Formula & Symmetry & Case & Method & Result \\
\hline
Cu₆TaVTe₈ & P4̄m2, No. 115 & - & DFT-r2SCAN & volume per atom 26.1 Å^3/atom \\
Cs2AlGaC4O12 & P-1 & - & SevenNet-0 (machine-learned potential) & volume per atom 14.1 Å^3/atom \\
BaScCuSe₃ & Cmcm, No. 63 & uniaxial strain ∥ [100]: +3% & DFT-HSE06 & calculated bandgap 1.62 eV \\
WMo₂NbSe₈ & P3m1, No. 156 & - & rVV10 & elastic stiffness coefficient c33 56.48 GPa; elastic stiffness coefficient c44 12.04 GPa; ν_VRH 0.257 \\
SrCd₂As₂ & P3̄m1, No. 164 & [0001] axis strained by +1.6%, remaining dimensions unchanged & DFT-PBEsol & lowest Γ-point phonon frequency excluding acoustic modes (imaginary reported as negative) 59.97 cm⁻¹ \\
SrTa2O6 & P4/mmm & -1% biaxial strain in the (001) plane & HSE06+BSE & reflectance (589 nm) 15.50 %; RI at 589 nm 2.299 \\
Ga₂AsSb & R3m, No. 160 & - & DFT (LDA) & DOS near EF (about ±0.2 eV) 0.031 states/eV per atom \\
BaPb & P6₃/mmc, No. 194 & - & DFT-PBEsol & volume per atom 43.8 Å^3/atom \\
NbMo₈ & I4/mmm, No. 139 & +1% isotropic strain within the (001) plane & DFT-r2SCAN & volume per atom 16.1 Å^3/atom \\
SrTaCl₇ & P2₁/m, No. 11 & - & DFT-PBEsol & volume per atom 24.6 Å^3/atom \\
BeMg₆Te₇ & R3, No. 146 & - & DFT-HSE06 & calculated smallest direct gap 3.319 eV; mh* (harmonic average over directions) 0.412 m0 \\
BeHg₂Zn₂S₅ & C222₁, No. 20 & - & DFT-PBEsol & electron band mass 0.14 m0 \\
Hf₃Co₂Cu₂ & I4/mmm, No. 139 & 3 GPa & DFT-PBEsol & volume per atom 14.6 Å^3/atom \\
Cu₃Ag & P6₃/mmc, No. 194 & - & DFT-r2SCAN & DOS near EF (about ±0.2 eV) 0.309 states/eV per atom \\
Zr₃Pd₄In₂ & P3̄m1, No. 164 & 3 GPa & HISS & volume per atom 17.9 Å^3/atom \\
In₅BAs₆ & Pm, No. 6 & +2% isotropic strain within the (001) plane & TASK & calculated smallest direct gap 0.169 eV \\
InAlSe3 & Cmc21 & +3% biaxial strain in the (010) plane, other dimensions held & rev-vdW-DF2 & calculated smallest direct gap 0.718 eV \\
Sc₄P₂SbAsO₁₆ & Immm, No. 71 & - & DFT-HSE06 & optical absorption threshold at 10 per micron 6.153 eV; reflectance (589 nm) 10.80 %; RI at 589 nm 1.979; Im(ñ) at 589 nm 0.000; RI at 193 nm 2.567; Im(ñ) at 193 nm 0.268 \\
Pb₇S₅Se₂ & R3̄m, No. 166 & 4 GPa & DFT-PBEsol & volume per atom 24.9 Å^3/atom \\
HfPdPb & F4̄3m, No. 216 & - & DFT (LDA) & calculated smallest direct gap 1.273 eV \\
ScPtCuTl & F4̄3m, No. 216 & - & r²SCAN+SOC & volume per atom 17.3 Å^3/atom \\
AgNiRhCl₆ & P3̄1m, No. 162 & fixed KNiRhCl₆ cell & rev-vdW-DF2 & maximum local spin moment 1.411 μ_B \\
Fe₅Co₂Ni & R3m, No. 160 & - & DFT-PBEsol & DOS near EF (about ±0.2 eV) 1.064 states/eV per atom; spin polarisation near the Fermi level -58.92 %; shear modulus (VRH average) 91.86 GPa; Young's modulus (Voigt–Reuss–Hill average) 240.9 GPa; elastic stiffness coefficient c11 372.0 GPa; elastic stiffness coefficient c12 155.1 GPa \\
K₂ZrTaC₆ & Fm3̄m, No. 225 & - & DFT-HSE06 & calculated bandgap 0.00 eV \\
Au₄InSn₂Sb & I4/mmm, No. 139 & - & r²SCAN+rVV10 & enthalpy of formation -0.10 eV atom⁻¹ \\
TiWAl₁₀ & P312, No. 149 & +1% isotropic strain within the (0001) plane & DFT-PBEsol & DOS near EF (about ±0.4 eV) 0.505 states/eV per atom; spin polarisation near the Fermi level -4.18 %; strain-induced change in total energy 2.305 meV/atom; average in-plane stress (tensile positive) 2.231 GPa \\
NiW₈ & I4/mmm, No. 139 & - & DFT-r2SCAN & volume per atom 15.5 Å^3/atom \\
CuPN2 & I-42d & +1.6% biaxial strain in the (100) plane & G0W0+BSE & index of refraction n at a wavelength of 589 nm accounting for electron-hole attraction 2.422 \\
Cu₂CoSe₃ & Pmmn, No. 59 & - & DFT (LDA) & DOS near EF (about ±0.4 eV) 0.715 states/eV per atom \\
InGa₆N₇ & R3m, No. 160 & uniaxial strain ∥ [11̄00]: -1.5% & DFT-r2SCAN & calculated smallest direct gap 0.998 eV \\
SrMnAs & P4/nmm, No. 129 & 4.5 GPa & PET-OMat-S (machine-learned potential) & bulk modulus B0 61 GPa \\
Mg3Cd2S2Te3 & Cm & - & SCAN & mh* (harmonic average over directions) 0.540 m0 \\